First-principles data

[hybrid DFT (HSE06)] Si dangling bond (backed by three Si) with added OH near the HfSiO4/Si(001) interface, depth 0.7 Å in the Si, upper (001) face against HfSiO4, interface 1 (remark: one site in one model; shallow levels aren't counted; a lower structure may be missing; its depth differs with its charge): charge state of lowest formation energy over the whole Si band gap = 0.00 e
[DFT (r2SCAN)] O vacancy with added H and Cl near the interface of SiO2 on Si(001) (model 2), at a depth of 0.8 Å in the Si from interface 1 (remark: one site in one model; shallow levels aren't counted): charge state of lowest formation energy over the whole Si band gap = 0.00 e